[HSE06//r²SCAN+rVV10] Br adsorbed on clean Si(111)-2×2 (adatom and rest-atom structure), 15.6 atoms/nm², reaction Br(g) → Br(surface), periodic surface cell, 1.53 nm² in area (remark: r2SCAN+rVV10 missed its lab check on metals; a rebuilt layer, which a real surface needn't reach): cumulative average reaction energy up to this coverage, starting from zero = -2.50 eV
[rev-vdW-DF2//r²SCAN+rVV10] O/Ta(110) with 13.0 O atoms nm⁻² adsorbed on the originally clean surface, reaction H2O(g) → O(surface) + H2(g), periodic surface cell, 0.92 nm² in area (remark: r2SCAN+rVV10 missed its lab check): cumulative average reaction energy up to this coverage, starting from zero = -2.27 eV
[rev-vdW-DF2//r²SCAN+rVV10] S/Ag(111) with 1.2 S atoms nm⁻² adsorbed on the originally clean surface, reaction H2S(g) → S(surface) + H2(g), periodic surface cell, 0.86 nm² in area (remark: r2SCAN+rVV10 missed its lab check): cumulative average reaction energy up to this coverage, starting from zero = -0.49 eV
[rev-vdW-DF2//r²SCAN+rVV10] initially bare Ge(100), with buckled dimers (p(2×2)), after adsorbing 7.8 I per nm², reaction I(g) → I(surface), 1.28 nm² cell (remark: r2SCAN+rVV10 missed its lab check on metals; a rebuilt layer, which a real surface needn't reach): cumulative average reaction energy up to this coverage, starting from zero = -2.27 eV
[RPBE//r²SCAN+rVV10] (100)-(2×1) Si0.5Ge0.5 with a single H on each dimer atom, having adsorbed 4.9 HCl per nm², reaction HCl(g) → HCl(surface, split or whole), periodic surface cell, 1.23 nm² in area (remark: r2SCAN+rVV10 missed its lab check on metals; a rebuilt layer, which a real surface needn't reach; one random arrangement of the alloy): cumulative average reaction energy up to this coverage, starting from zero = -0.48 eV, incremental reaction energy, averaged from 3.3 per nm² up to this coverage = -0.62 eV
[HSE06//r²SCAN+rVV10] initially bare 4H-SiC(11-20), after adsorbing 11.2 Cl per nm², reaction HCl(g) → Cl(surface) + 1/2 H2(g), 1.07 nm² cell (remark: r2SCAN+rVV10 missed its lab check on metals; a rebuilt layer, which a real surface needn't reach): cumulative average reaction energy up to this coverage, starting from zero = -0.81 eV
[RPBE//r²SCAN+rVV10] fluorinated MgO(111) with 13.1 bridging F per nm² and 8.7 adsorbed HF per nm², reaction HF(g) → HF(surface, split or whole), periodic surface cell, 0.92 nm² in area (remark: not checked against measurements; a rebuilt layer, which a real surface needn't reach): cumulative average reaction energy up to this coverage, starting from zero = -1.16 eV, incremental reaction energy, averaged from 6.6 per nm² up to this coverage = -1.50 eV
[RPBE//r²SCAN+rVV10] F/Rh(100) with 27.9 F atoms nm⁻² adsorbed on the originally clean surface, reaction 1/2 F2(g) → F(surface), periodic surface cell, 1.15 nm² in area (remark: r2SCAN+rVV10 missed its lab check; a rebuilt layer, which a real surface needn't reach; its electronic state is in doubt; r2SCAN+rVV10's magnetism here may be an artefact): cumulative average reaction energy up to this coverage, starting from zero = -1.88 eV, incremental reaction energy, averaged from 20.9 per nm² up to this coverage = -1.64 eV
[r²SCAN+rVV10] rearranged hydroxylated hexagonal La2O3(0001) surface with OH groups, after substitution of Br for 5.0 OH per nm², reaction OH(surface) + HBr(g) → Br(surface) + H2O(g), periodic surface cell, 1.20 nm² in area (remark: not checked against measurements; a rebuilt layer, which a real surface needn't reach): cumulative average reaction energy up to this coverage, starting from zero = -1.03 eV, incremental reaction energy, averaged from 2.5 per nm² up to this coverage = -0.73 eV
[RPA@PBEsol//r²SCAN+rVV10] initially bare α-Al2O3(1-102), after replacing 12.3 O per nm² by S, reaction O(surface) + H2S(g) → S(surface) + H2O(g), periodic surface cell, 1.22 nm² in area (remark: not checked against measurements; a rebuilt layer, which a real surface needn't reach): cumulative average reaction energy up to this coverage, starting from zero = 0.86 eV
[r²SCAN+rVV10] initially clean β-Si3N4(10-10) with 2.3 N/nm² replaced by Br (3 Br per N), reaction N(surface) + 3/2 Br2(g) → 3 Br(surface) + 1/2 N2(g), periodic surface cell, 1.32 nm² in area (remark: not checked against measurements; a rebuilt layer, which a real surface needn't reach): cumulative average reaction energy up to this coverage, starting from zero = -5.44 eV
[rev-vdW-DF2//r²SCAN+rVV10] Cl/Au(111) with 6.9 Cl atoms nm⁻² adsorbed on the originally clean surface, reaction HCl(g) → Cl(surface) + 1/2 H2(g), periodic surface cell, 0.87 nm² in area (remark: r2SCAN+rVV10 missed its lab check; a rebuilt layer, which a real surface needn't reach): cumulative average reaction energy up to this coverage, starting from zero = -0.12 eV
[RPBE//r²SCAN+rVV10] initially bare ZrN(100), after adsorbing 4.8 O per nm², reaction O(g) → O(surface), 0.84 nm² cell (remark: not checked against measurements; a rebuilt layer, which a real surface needn't reach): cumulative average reaction energy up to this coverage, starting from zero = -6.63 eV
[r²SCAN+rVV10] N/Ru(10-10) with 2.2 N atoms nm⁻² adsorbed on the originally clean surface, reaction 1/2 N2(g) → N(surface), periodic surface cell, 0.92 nm² in area (remark: this method missed its lab check; r2SCAN+rVV10's magnetism here may be an artefact): cumulative average reaction energy up to this coverage, starting from zero = -0.80 eV, incremental reaction energy, averaged from 1.1 per nm² up to this coverage = -0.83 eV
[r²SCAN+rVV10] diamond(111), with one H on each top C atom, after replacing 9.1 H per nm² by Cl, reaction H(surface) + HCl(g) → Cl(surface) + H2(g), periodic surface cell, 0.88 nm² in area (remark: this method missed its lab check on metals): cumulative average reaction energy up to this coverage, starting from zero = 1.27 eV, incremental reaction energy, averaged from 4.6 per nm² up to this coverage = 1.91 eV
[(RPA+rSE)@PBEsol//r²SCAN+rVV10] H adsorbed on clean GaN(10-10), coverage 8.1 nm⁻², reaction 1/2 H2(g) → H(surface), periodic surface cell, 0.99 nm² in area (remark: not checked against measurements): cumulative average reaction energy up to this coverage, starting from zero = -0.86 eV